Calculated properties

With r2SCAN, we obtain for Sr2AlSi2 in C2/m (remark: metallic, and in good metals electrons carry most of the heat) a ratio of bulk to shear moduli (K/G) of 1.39, a speed of sound (longitudinal) of 5.23 km/s, a transverse sound velocity of 3.17 km/s, an average sound speed v_avg of 3.51 km/s, a Debye temperature TD of 351 K and a theoretical minimum κL of 0.73 W/m-K.
With r2SCAN, we obtain for cubic YPdCu4 in F-43m, no. 216 (remark: metallic, and in good metals electrons carry most of the heat) a ratio of bulk to shear moduli (K/G) of 2.87, a speed of sound (longitudinal) of 4.73 km/s, a transverse sound velocity of 2.30 km/s, an average sound speed v_avg of 2.59 km/s, a Debye temperature TD of 317 K and a theoretical minimum κL of 0.88 W/m-K.
Calculations on monoclinic Sr2PtGe in P21/m, no. 11 with r2SCAN (remark: metallic, and in good metals electrons carry most of the heat) yield a ratio of bulk to shear moduli (K/G) of 2.62, a speed of sound (longitudinal) of 3.30 km/s, a transverse sound velocity of 1.66 km/s, an average sound speed v_avg of 1.86 km/s, a Debye temperature TD of 181 K and a theoretical minimum κL of 0.39 W/m-K.
Calculations on hexagonal CaIr6Si4 in P-6m2, no. 187 with r2SCAN (remark: metallic, and in good metals electrons carry most of the heat) yield a ratio of bulk to shear moduli (K/G) of 2.22, a speed of sound (longitudinal) of 5.43 km/s, a transverse sound velocity of 2.88 km/s, an average sound speed v_avg of 3.22 km/s, a Debye temperature TD of 391 K and a theoretical minimum κL of 1.0 W/m-K.